Simulation summary

DFT-PBE run on diamond-cubic Ge (Fd-3m) finished: lattice constant a = 5.766 Å, crystallographic density Dx = 5.032 g/cm3, mean distance to the closest neighbouring atom = 2.497 Å; vs experimental value: a = 5.658 Å (diamond, table headed low temperature), density 5.32 g/cm³ (fcc, 293 K)